[HSE06] zinc-blende GaAs [F-43m], Y on Ga's site, neutral (remark: from a small supercell, whose images affect the defect strongly): interatomic separation r(Y-As) for the 4 As atoms closest to Y = 2.70 Å, Y–As bond-stretching force constant (4 nearest As neighbours) = 7.5 eV/Å²